With r2SCAN, we obtain for intermetallic MnFeIrAl (space group F-43m) a Mn 3d projected DOS at the Fermi level (states/eV per Mn atom) of 0.33, a Fe 3d projected DOS at the Fermi level (states/eV per Fe atom) of 0.65, an Ir 5d projected DOS at the Fermi level (states/eV per Ir atom) of 0.35 and an Al 3p projected DOS at the Fermi level (states/eV per Al atom) of 0.23.

Calculations on intermetallic Ti5RhGa2 (space group I4/mmm) with r2SCAN yield a Ti 3d projected DOS at the Fermi level (states/eV per Ti atom) of 0.80, a Rh 4d projected DOS at the Fermi level (states/eV per Rh atom) of 0.37, a Ga 4s projected DOS at the Fermi level (states/eV per Ga atom) of 0.011 and a Ga 4p projected DOS at the Fermi level (states/eV per Ga atom) of 0.20.

With r2SCAN, we obtain for intermetallic LaScPd4 (space group Cmcm) a La 5d projected DOS at the Fermi level (states/eV per La atom) of 0.54, a La 4f projected DOS at the Fermi level (states/eV per La atom) of 0.071, a Sc 3d projected DOS at the Fermi level (states/eV per Sc atom) of 0.43 and a Pd 4d projected DOS at the Fermi level (states/eV per Pd atom) of 0.075.

Calculations on Zr6ZnC4 (zirconium zinc carbide) (space group Cmcm) with r2SCAN yield a Zr 4d projected DOS at the Fermi level (states/eV per Zr atom) of 0.56, a Zn 3d projected DOS at the Fermi level (states/eV per Zn atom) of 0.029 and a C 2p projected DOS at the Fermi level (states/eV per C atom) of 0.10.

Calculations on V6PtSb (vanadium platinum antimonide) (space group Pm-3) with r2SCAN yield a V 3d projected DOS at the Fermi level (states/eV per V atom) of 1.10, a Pt 5d projected DOS at the Fermi level (states/eV per Pt atom) of 0.34, a Sb 5s projected DOS at the Fermi level (states/eV per Sb atom) of 0.016 and a Sb 5p projected DOS at the Fermi level (states/eV per Sb atom) of 0.14.

Calculations on intermetallic Y3IrPtIn3 (space group P-6) with r2SCAN yield an Y 4d projected DOS at the Fermi level (states/eV per Y atom) of 0.59, an Ir 5d projected DOS at the Fermi level (states/eV per Ir atom) of 0.33, a Pt 5d projected DOS at the Fermi level (states/eV per Pt atom) of 0.19, an In 5s projected DOS at the Fermi level (states/eV per In atom) of 0.040 and an In 5p projected DOS at the Fermi level (states/eV per In atom) of 0.51.

Calculations on intermetallic Y3IrPt2In3 (space group P-62m) with r2SCAN yield an Y 4d projected DOS at the Fermi level (states/eV per Y atom) of 0.99, an Ir 5d projected DOS at the Fermi level (states/eV per Ir atom) of 0.48, a Pt 5d projected DOS at the Fermi level (states/eV per Pt atom) of 0.19, an In 5s projected DOS at the Fermi level (states/eV per In atom) of 0.034 and an In 5p projected DOS at the Fermi level (states/eV per In atom) of 0.63.

With r2SCAN, we obtain for Sc4MgAgGa2 (space group R-3m) a Sc 3d projected DOS at the Fermi level (states/eV per Sc atom) of 1.22, an Ag 4d projected DOS at the Fermi level (states/eV per Ag atom) of 0.12, a Ga 4s projected DOS at the Fermi level (states/eV per Ga atom) of 0.012 and a Ga 4p projected DOS at the Fermi level (states/eV per Ga atom) of 0.070.